## zinc-blende boron monophosphide, F replacing P, -1 charge state, spin 1/2, F relaxed off-center
r²SCAN results
off-center displacement of F: 0.64 Å